DFT results

Calculations on a defect pair of Zr-site La and Hf-site Mg in ordered Hf₀.₅Zr₀.₅O₂ (Pc, no. 7) (atomically ordered alloy) with HSE (remark: the host may rearrange around La_Zr–Mg_Hf(-1)) yield a (3−/−) CTL above the VBM of 1.66 eV and a (3−/−) CTL below the CBM of 3.93 eV.
Calculations on interstitial H in CuPdSbS₃ (P2₁2₁2₁, no. 19) with HSE yield a (−/+) CTL above the VBM of 1.08 eV and a (−/+) CTL below the CBM of 0.26 eV.
With r2SCAN with HSE06 band edges, we obtain for O-site N in ordered Mg₀.₇₅Zn₀.₂₅O (Cm, no. 8) (crystallographic site 2a located at 0.3, 0, 0.3) a (−/0) CTL above the VBM of 2.53 eV and a (−/0) CTL below the CBM of 1.79 eV.
Calculations on Al-site Mg in TlAlGeS₃ (P2₁/m, no. 11) with HSE yield a (−/0) CTL above the VBM of 0.01 eV and a (−/0) CTL below the CBM of 1.10 eV.
With r2SCAN+rVV10 with HSE06 band edges, we obtain for Cd vacancy in Cd3BeSe4 (P-43m) (remark: further charges may be stable) a (0/2+) CTL above the VBM of 0.36 eV, a (0/2+) CTL below the CBM of 1.76 eV, a (2−/−) CTL above the VBM of 1.12 eV and a (2−/−) CTL below the CBM of 1.00 eV.
Calculations on F-site S in LiSbF₆ (R3̄, no. 148) with r2SCAN with HSE06 band edges (remark: further charges may be stable) yield a (2+/3+) CTL above the VBM of 2.01 eV, a (2+/3+) CTL below the CBM of 5.75 eV, a (+/2+) CTL above the VBM of 2.82 eV, a (+/2+) CTL below the CBM of 4.94 eV, a (0/+) CTL above the VBM of 3.44 eV and a (0/+) CTL below the CBM of 4.33 eV.
Calculations on Cu-site Ni in AgCuGa₂Se₄ (I4̄, no. 82) with HSE yield a (0/+) CTL above the VBM of 0.46 eV and a (0/+) CTL below the CBM of 0.85 eV.
With r²SCAN, we obtain for a defect pair of Ga-site Be and a Ga-on-As antisite defect in GaAs (remark: at or just beyond a band edge in HSE06) a (3−/2−) CTL above the VBM of 1.22 eV.
Calculations on Mg-site Sc in zincblende MgS with HSE (remark: further charges may be stable) yield a (0/+) CTL above the VBM of 3.85 eV and a (0/+) CTL below the CBM of 0.68 eV.
Calculations on As-site Te in TaRuAs (F4̄3m, no. 216) with r2SCAN with HSE06 band edges yield a (0/+) CTL above the VBM of 1.32 eV and a (0/+) CTL below the CBM of 0.00 eV.
With HSE, we obtain for F on O's site in WO(P2O7) (C2/m) (site 4i at 0.01 0 0.76) (remark: further charges may be stable) a (0/+) CTL above the VBM of 2.68 eV and a (0/+) CTL below the CBM of 0.91 eV.
With HSE, we obtain for interstitial H in ZnZrNb₂O₈ (P2, no. 3) a (0/+) CTL above the VBM of 4.26 eV, a (0/+) CTL below the CBM of 0.60 eV, a (−/0) CTL above the VBM of 4.52 eV and a (−/0) CTL below the CBM of 0.33 eV.